Simulation summary

compound, symmetry, case, functional, remark, result, experiment
Na5CaSnSb, R3m, -, derived from G0W0@r2SCAN (with r2SCAN's spin-orbit coupling added), -, theoretical absolute difference between the G0W0+SOC band gap and 0.8 eV 0.07 eV, -
RbCaICl2, "Cmcm, No. 63", -, r2SCAN+rVV10, -, formation energy -2.33 eV atom⁻¹, -
CaAu6P2, I4/mmm, -, r2SCAN+rVV10, -, crystal density 13.25 g/cc; decomposition energy (negative if stable) 107 meV per atom; energy of cohesion 3.83 eV atom⁻¹; total density of states (TDOS) at E_F 0.30 per eV per atom, -
BaAuSi, Immm, -, r²SCAN, -, formation energy -0.68 eV atom⁻¹, -
BiBrF2, "P2_1/m, No. 11", -, r2SCAN+rVV10, -, "highest zone-centre vibrational wavenumber excluding the longitudinal-optical (LO) shift 430 1/cm; position of the strongest Raman peak between 120 and 400 cm⁻¹ 163 1/cm; dS/dΩ of the strongest Raman line within 120–400 cm⁻¹ 85.1 10⁻⁹ per cm and steradian; total Raman dS/dΩ (non-LO modes, 120–400 cm⁻¹) 202.6 10⁻⁹ per cm and steradian; peak area of the strongest Raman mode in the 120–400 cm⁻¹ region normalized to the area of the entire spectrum 0.0 %", -
Cs2GeSe3, C2/m, -, r2SCAN+rVV10, -, volume per atom 37.0 Å3/atom, -
BaHg2Pb2, "I4/mmm, No. 139", -, PBEsol, -, formation energy -0.40 eV atom⁻¹, -
manganese monosilicide (MnSi), "P4/mmm, No. 123", -, r²SCAN, -, formation energy -0.17 eV atom⁻¹, "MnSi (P213): formation enthalpy -60.7 kJ/mol, or -0.315 eV/atom (298 K)"
NASICON-type caesium zirconium phosphate, -, -, DD-r2SCANH with spin-orbit coupling, -, DD-r2SCANH minimum direct gap minus fundamental gap 0.00 eV, -
PbLaAlS4, "P2_1, No. 4", -, an optimally tuned hybrid (PBE-based), -, tuned amount of Fock exchange in the short range 29.4 %; second central moment of the Wannier function used in the tuning procedure 2.24 Å², -
KCN4, C2/m, -, HSE06+D3, -, formation energy -0.14 eV atom⁻¹, -
Nb7Bi, "Im-3m, No. 229", -, r²SCAN, -, magnetic moment 0.00 μB/atom, -
GaAlSe3, "Cc, No. 9", -, r2SCAN+rVV10, -, crystal density 4.50 g/cc; decomposition energy (negative if stable) 2 meV per atom; energy of cohesion 3.82 eV atom⁻¹, -
Rb3Lu2(PO4)3, "C2/c, No. 15", -, r²SCAN, without LO-TO splitting, highest optical phonon frequency at Γ 1129 1/cm, -
AlWSbO6, P3, -, r²SCAN, -, magnetic moment 0.00 μB/atom, -
Dy5S6, "C2/m, No. 12", -, r²SCAN, -, bulk modulus 82 GPa, -
NaBi2, "P4/mmm, No. 123", -, r2SCAN+rVV10, -, volume per atom 30.1 Å3/atom, -
BaLa2CdO5, "I4/mcm, No. 140", -, r²SCAN, -, volume per atom 16.4 Å3/atom, -
Ca3Mg2AgPb3, "P-6m2, No. 187", -, r²SCAN, -, theoretical band gap E_g 0.00 eV, -
NbVS6, "P-1, No. 2", -, r2SCAN+rVV10, -, magnetic moment 0.00 μB/atom, -
NaHgBS3, P-6c2, -, HSE06, -, theoretical band gap E_g 2.86 eV, -
Li6Pt7Al16, "Fm-3m, No. 225", -, r²SCAN, -, "width of the spectral range with hyperbolic behavior 0.00 eV; CIE 1976 a,b chroma 7; color coordinate L* 68; a* -6; color coordinate b* 5; lowest plasma energy ħω_p over all polarisations 3.84 eV", -
YPd2In, "Fm-3m, No. 225", "wavelength: 633, thickness: 10", "PBEsol, for the best-conducting or the mean polarisation", -, lowest plasmon energy (best-conducting or mean polarization) 11.70 eV, -
Tl3(HPO3)(OH), "R3, No. 146", -, r2SCAN+rVV10, -, volume per atom 16.8 Å3/atom, -